Computed values

Mo-site Pb in free-standing 2H-MoS₂ single layer / dielectric-dependent range-separated hybrid r2SCAN / stable defect charge q (EF = midgap): 0.00 e / most positive stable charge state: 1 e / most negative stable charge state: -2 e
diffusion of the interstitial O along the coincidence interface of tetragonal MoSi2(110) with N-terminated TiN(111), matched at 4:9 surface cells, rotated by 0.1°, TiN strained by 0.9% and 0.6% / RPBE (remark: the same calculation in r2SCAN missed its lab check; an idealized interface) / diffusion barrier along [1̄11]: 1.27 eV / migration barrier in the plane, perpendicular to [1̄11]: 1.27 eV / migration barrier along the easiest direction, referenced to bulk: 0.45 eV / migration barrier in the easiest direction minus the bulk's, plus the segregation energy: -2.81 eV
amorphous In-Zn-O with In:Zn = 1:1, O atom (bonded to 1 In and 2 Zn at 1.89 to 2.06 Å), defect-free, quenched sample 5 / LAK on r2SCAN geometries (remark: such values missed their lab check; a learned potential made the glass) / nuclear quadrupole coupling constant C_Q of ¹⁷O: -2.99 MHz
the gas-phase reaction Hf(CH3O)(MeCp)2(CH3) + cyclo[OSiH2OSiH2] → Hf(OSiH2OSiH2(cyclo[C(CH3)CHCHCHCH]))(CH3O)(MeCp)(CH3), second reactant: a molecular model of a siloxane ring of two Si; surface modeled: silica / ωB97M-V//ωB97X-D3(BJ) (remark: not checked against measurements) / singlet TS enthalpy relative to isolated reactants (T = 298 K): 65.2 kJ/mol